1. bixbyite O₃Y₂, silicon substitutional on yttrium complexed with a nitrogen substitutional on oxygen, charge +4, C1 symmetry, local vibrational mode: the 3rd highest of 6: r2SCAN meta-GGA (remark: its lab check passed, but had no case like this) change in harmonic wavenumber when the defect's silicon-28 atom is replaced by silicon-30 -11.0 cm^-1
2. the aqueous cleavage of the Ge-Si bond of GeH2-Si on an edge of a ten-atom cage cut from silicon and capped with H, as on a (100) face, with Si elsewhere (a cluster model of SiGe) by OH⁻, 3 further explicit waters, etchant at 1 mol/L, direct path with no adduct: PBE0-D3(BJ)/SMD//B3LYP-D4 (remark: this method missed its lab check; the change with temperature is unreliable; ωB97M-V's barriers for Ge and SiGe are far above those from measured etch rates) lg(k/s⁻¹) per bond from Eyring theory at 80 °C and c(etchant) = 1 mol/L -5.6
3. α-quartz SiO₂(0001) slab terminated with 9.7 fluorine atoms per nm², etch step (*O)2SiF2 + HF(g) + H2O(g) → (*O)SiF3 + *OH + H2O(g) (HF breaking the Si-O back bond, with H2O as the proton's relay), cell area 1.44 nm²: HSE06-D3(BJ)//r2SCAN+rVV10 with a CCSD(T) cluster correction (remark: not checked against measurements) simultaneous adsorption energy of both reactant molecules (below zero when bound) -0.66 eV, reaction energy from separated reactants to adsorbed products -0.43 eV
4. MgSiO₃ (amorphous), reaction Mg-O + HCl → Mg-Cl + H-O of one molecule with one Mg-O bond, at a representative 2.35 Å Mg–O bond, with the attacked Mg coordinated by 6 O, and the leaving O by 1 Si and 3 Mg at 79°, 113° and 126° to that bond: PBE0-D3(BJ) on r2SCAN+rVV10 geometries (remark: the same calculation in r2SCAN+rVV10 missed its lab check on reaction energies; a learned potential made the glass; other bonds change too; the search is unsure in glasses with a metal; the molecule splits at another bond first) reaction energy ΔE referenced to the isolated molecule and the bare glass, negative if favorable 0.65 eV
5. initially clean (101̄0) surface of GaN after 2.0 N per nm² have each been replaced by 3 Br, reaction N(surface) + 3 HBr(g) → 3 Br(surface) + NH3(g), 0.99 nm² supercell: rev-vdW-DF2//r2SCAN+rVV10 (remark: not checked against measurements) mean ΔE_rxn from zero up to this coverage -4.12 eV, average reaction energy from 1.0 per nm² to this coverage -3.97 eV
6. aqueous reaction step H₃PO₄ + Ga(NH₂)₂(NH₃)(NHGa(NH₂)₂(NH₃)) → P(O)(OH)₂(OGa(NH₂)₂(NH₃)) + Ga(NH₂)₃(NH₃), 1 mol dm⁻³ in pure water, undissociated forms, no explicit solvent: ωB97M-V/C-PCM//B3LYP-D4 (remark: checked against only a few measurements) Gibbs free energy of reaction at 25 °C -111.4 kJ/mol
7. Si–O bond-breaking reaction of Si(OH)₃-OTi(OH)₃ (a molecular model of titanium silicate) with HF and H₃O⁺ acting together in water, 3 additional explicit water molecules, 1 M preassociated etchant, associative pathway: r2SCAN-D4/SMD//B3LYP-D4 (remark: this method missed its lab check; the change with temperature is unreliable; the metal has fewer neighbors than in many solids, so may react far more easily than its film; the metal may hold too few waters; forms with a further bridge, which can be much lower, were left out) log10 of the pseudo-first-order Eyring rate constant per bond in s⁻¹ at 80 °C and 1 mol/L preassociated etchant 7.8
8. a-Ga-Zn-O (cation ratio Ga:Zn = 5:1), H atom (of a hydroxyl; nearest O at 0.989 and 1.75 Å; its O has Ga at 1.88 Å (which has 5 O), Ga at 2.07 Å (5 O)) at interstitial H (charge -1; as a hydroxyl; nearest metals Ga at 2.3 Å, Ga at 2.6 Å, Ga at 2.7 Å, Zn at 3.0 Å and Ga at 3.2 Å): r2SCAN meta-GGA (remark: such values missed their lab check, which had only other elements; a learned potential made the glass; metals trap two of the electrons; includes a lasting rearrangement of the glass) ²H quadrupolar coupling constant (C_Q) 0.226 MHz, EFG asymmetry parameter η 0.03
9. bare (001) surface of monoclinic HfO₂, surface Hf atom (bonded to 4 O, and to O and F of the adsorbate; 0.8 Å below the adsorbate-free surface's top heavy atom) beside intact adsorbed hexafluoroacetylacetone (enol), adsorbed at an areal density of 0.95/nm²: PBEsol ΔSCF on r2SCAN+rVV10 geometries (remark: its lab check passed, but had no case like this; the surface is metastable, as it has a lower form; at best metastable, as a reacted form is lower; a bond of the surface opens; less sure for a transition metal in a compound) Hf 4f7/2 relative binding energy (substrate line set to zero) 0.32 eV
10. amorphous phase of In-Ga-Zn-O with 4:1:1 cation stoichiometry, O atom (neighbours Ga at 1.85 Å (which has 4 O), In at 2.10 Å (4 O), In at 2.49 Å (6 O)), pristine structure from quench run 7: LAK ΔSCF on r2SCAN geometries (remark: not checked against measurements; a learned potential made the glass) XPS chemical shift ΔEb of the O 1s level relative to its mean in the defect-free film 0.17 eV
11. A-La₂O₃, lanthanum-site vacancy complexed with a silicon substitutional on lanthanum, charge -2, C1 but nearly Cs symmetry, local vibrational mode: the 4th highest of 5: r2SCAN meta-GGA (remark: its lab check passed, but had no case like this) vibrational frequency in the harmonic approximation 772 cm^-1, harmonic vibrational frequency with silicon-30 substituted for the defect's silicon-28 atom 767 cm^-1
12. intermediate in the aqueous cleavage of the Si-Si bond of SiH2F-SiH3 (a cluster model of silicon) by HF with H3O⁺, 3 further explicit waters, etchant at 1 mol/L, its parts already together, associative path; at this point: adduct: B3LYP-D4/C-PCM Si–Si distance to the leaving group 2.350 Å
13. single Zr atom on suspended single-layer GaSe with one V_Se in the top face: rev-vdW-DF2 on r2SCAN+rVV10 geometries (remark: not checked against measurements; assumes that the spin changes freely; a lower state that displaces an atom of the sheet isn't counted) out-of-plane migration barrier through the layer, starting at the deepest site 2.85 eV
14. GaN(101̄0), clean except for one Sc in the nearest like top site not bonded to the site, reaction NH3(g) + CH3* → NH2* + CH4(g) (exchange with a surface group; the molecule's H atom bonds to the surface group's C atom, and the rest of the molecule stays on the surface) at a surface Ga atom, neighbouring N capped by H, 1.32 nm² simulation cell: transition-state theory on ωB97M-V//r2SCAN+rVV10 (remark: not checked against measurements; the barrier may be largely the molecule's release from another site) log10(rate/s⁻¹) per free site from the gas at 1 Torr, 700 °C 0.6, log10(rate/s⁻¹) per free site from the gas at 1 Torr, 900 °C 0.8, log10(rate/s⁻¹) per free site from the gas at 1 Torr, 1100 °C 0.9, log₁₀ of the first-order rate constant for reaction from the adsorbed state, in s⁻¹, at 700 °C 4.3, log₁₀ of the first-order rate constant for reaction from the adsorbed state, in s⁻¹, at 900 °C 5.7, log₁₀ of the first-order rate constant for reaction from the adsorbed state, in s⁻¹, at 1100 °C 6.7
15. gaseous GaCl2(NMe2), name: dichloro(dimethylamido)gallium: G0W0@ωB97X-D3(BJ)//ωB97X-D3(BJ) binding energy of occupied level 1 counted down from the HOMO, degenerate levels counted once 9.1 eV
16. the first transition state in the aqueous cleavage of the Si-C bond of Si(OH)3-CH3 (a cluster model of a low-k organosilicate) by HF, 6 further explicit waters, etchant at 1 mol/L, associative path; at this point: Si-F forms and H transfer: B3LYP-D4/C-PCM distance between the central Si and the leaving C 1.857 Å, unsigned wavenumber of the imaginary mode 136 cm^-1, bond-forming Si–F distance 2.152 Å, ∠(incoming group···central atom–leaving group) 84 deg